Simulation summary

transition-state theory on rev-vdW-DF2//r²SCAN+rVV10 run on amorphous SiO2 with 4.1×10¹⁴ OH/cm², reaction O-H* + Hf(MeCp)2Me2 → O-Hf(MeCp)2Me* + CH4 (Hf(MeCp)2Me2 = dimethylbis(methylcyclopentadienyl)hafnium), 1.45 nm² cell, gas at 10 Pa (remark: this method missed its lab check on sticking probabilities; one patch of a glass that a learned potential made; the slab has a lower form) finished: log10 of the net rate per site in s⁻¹ at 150 °C, for this reaction in the absence of competing ones = 2.7, log10 of the net rate per site in s⁻¹ at 250 °C, for this reaction in the absence of competing ones = 1.8, log10 of the net rate per site in s⁻¹ at 350 °C, for this reaction in the absence of competing ones = 1.1, log10 of the net rate per site in s⁻¹ at 450 °C, for this reaction in the absence of competing ones = 0.7
transition-state theory on rev-vdW-DF2//r²SCAN+rVV10 run on amorphous Si3N4 film surface with NH2 and NH site densities of 4.3 and 4.3 nm⁻², respectively, reaction N-H* + MoO2Cl2 → N-MoO2Cl* + HCl at a full inhibitor layer of dichlorodimethylsilane (bound by SiMe2Cl2 + H* → SiC2H6Cl* + HCl; 2.6 per nm²), less one molecule per cell,, 1.16 nm² cell, gas at 10 Pa (remark: not checked against measurements; from a constrained structure, not a true saddle; its edge-sharing tetrahedra may be unusually reactive; one patch of a glass that a learned potential made; the products lie above the transition state; the slab has a lower form; with estimated vibrations) finished: log10 of the net rate per site in s⁻¹ at 250 °C, for this reaction in the absence of competing ones = -0.2, log10 of the net rate per site in s⁻¹ at 400 °C, for this reaction in the absence of competing ones = 0.2, log10 of the net rate per site in s⁻¹ at 550 °C, for this reaction in the absence of competing ones = 0.5
transition-state theory on ωB97M-V//r²SCAN+rVV10 run on amorphous HfO2 with 6.7 OH per nm², reaction O-H* + HfCp(NMe2)3 → O-Hf(C5H5)(NMe2)2* + HNMe2 (HfCp(NMe2)3 = (cyclopentadienyl)tris(dimethylamido)hafnium) at a full inhibitor layer of trichloro(propyl)silane (bound by Si(nPr)Cl3 + H* → SiC3H7Cl2* + HCl; 2.5 per nm²), less one molecule per cell,, 1.19 nm² cell, gas at 10 Pa (remark: not checked against measurements; a surface atom is drawn up, over an unknown barrier; from a constrained structure, not a true saddle; one patch of a glass that a learned potential made; the top may be a constrained point on the way into the layer; with estimated vibrations) finished: log10 of the net rate per site in s⁻¹ at 150 °C, for this reaction in the absence of competing ones = -11.5, log10 of the net rate per site in s⁻¹ at 250 °C, for this reaction in the absence of competing ones = -10.7, log10 of the net rate per site in s⁻¹ at 350 °C, for this reaction in the absence of competing ones = -10.1
transition-state theory on optB88-vdW//r²SCAN+rVV10 run on a-Al2O3 surface covered with fluorine at 7.2 atoms/nm², reaction F* + HfCl4 → Cl* + HfFCl3, 1.11 nm² cell, gas at 10 Pa (remark: r2SCAN+rVV10 missed its lab check on sticking probabilities; a higher saddle may lie on the way; a lower path may exist; includes a rearrangement of the surface; one patch of a glass that a learned potential made; other bonds change too; the saddle may be that of another motion; the slab has a lower form; with estimated vibrations) finished: log10 of the net rate per site in s⁻¹ at 150 °C, for this reaction in the absence of competing ones = 2.6, log10 of the net rate per site in s⁻¹ at 250 °C, for this reaction in the absence of competing ones = 3.8, log10 of the net rate per site in s⁻¹ at 350 °C, for this reaction in the absence of competing ones = 3.4, log10 of the net rate per site in s⁻¹ at 450 °C, for this reaction in the absence of competing ones = 2.9
transition-state theory on optB88-vdW//r²SCAN+rVV10 run on bare W(110), reaction [C4H10O3P]H* + Hf(OtBu)4 → [C4H10O3P]Hf(OtBu)3* + tBuOH (Hf(OtBu)4 = tetrakis(tert-butoxo)hafnium) at a full inhibitor layer of butylphosphonic acid (bound by BuPO3H2 → PC4H10O3* + ½ H2; 5.4 per nm²), 1.48 nm² cell, gas at 10 Pa (remark: not checked against measurements; a lower path may exist; from a constrained structure, not a true saddle; the final products' energy is unknown; with estimated vibrations) finished: log10 of the net rate per site in s⁻¹ at 150 °C, for this reaction in the absence of competing ones = -67.9, log10 of the net rate per site in s⁻¹ at 250 °C, for this reaction in the absence of competing ones = -56.4, log10 of the net rate per site in s⁻¹ at 350 °C, for this reaction in the absence of competing ones = -48.5
transition-state theory on HSE06-D3(BJ)//r²SCAN+rVV10 run on a-WO3 surface (4.1 OH nm⁻²) representing the native oxide of tungsten, reaction O-H* + butanal → O-(butanal·H)*, 1.46 nm² cell, gas at 10 Pa (remark: r2SCAN+rVV10 missed its lab check on sticking probabilities; one patch of a glass that a learned potential made; the product can fall back, so it assumes a further step that takes 1 s) finished: log10 of the net rate per site in s⁻¹ at 150 °C, for this reaction in the absence of competing ones = -6.2, log10 of the net rate per site in s⁻¹ at 250 °C, for this reaction in the absence of competing ones = -7.8, log10 of the net rate per site in s⁻¹ at 350 °C, for this reaction in the absence of competing ones = -8.9, log10 of the net rate per site in s⁻¹ at 450 °C, for this reaction in the absence of competing ones = -9.7
transition-state theory on rev-vdW-DF2//r²SCAN+rVV10 run on bare Cu(111), reaction [C2H3O2]* + Zr(NMe2)4 → NMe2* + [C2H3O2]Zr(NMe2)3* (Zr(NMe2)4 = tetrakis(dimethylamido)zirconium) at a full inhibitor layer of acetic acid (bound by AcOH → C2H3O2* + ½ H2; 6.7 per nm²), less one molecule per cell,, 1.48 nm² cell, gas at 10 Pa (remark: not checked against measurements; from a constrained structure, not a true saddle; the product can fall back, so it assumes a further step that takes 1 s; the top may be a constrained point on the way into the layer; with estimated vibrations) finished: log10 of the net rate per site in s⁻¹ at 150 °C, for this reaction in the absence of competing ones = -9.2, log10 of the net rate per site in s⁻¹ at 250 °C, for this reaction in the absence of competing ones = -10.8, log10 of the net rate per site in s⁻¹ at 350 °C, for this reaction in the absence of competing ones = -11.8
transition-state theory on HSE06-D3(BJ)//r²SCAN+rVV10 run on amorphous Ta2O5 with 4.7×10¹⁴ OH/cm², reaction O-H* + MoOF4 → O-MoF4(OH)*, 1.27 nm² cell, gas at 10 Pa (remark: r2SCAN+rVV10 missed its lab check on sticking probabilities; a lower path may exist; a proton moves first, over the path's highest saddle; includes a surface proton's move; one patch of a glass that a learned potential made; other bonds change too; the product can fall back, so it assumes a further step that takes 1 s; the slab has a lower form) finished: log10 of the net rate per site in s⁻¹ at 150 °C, for this reaction in the absence of competing ones = -2.9, log10 of the net rate per site in s⁻¹ at 250 °C, for this reaction in the absence of competing ones = -2.2, log10 of the net rate per site in s⁻¹ at 350 °C, for this reaction in the absence of competing ones = -2.1, log10 of the net rate per site in s⁻¹ at 450 °C, for this reaction in the absence of competing ones = -3.4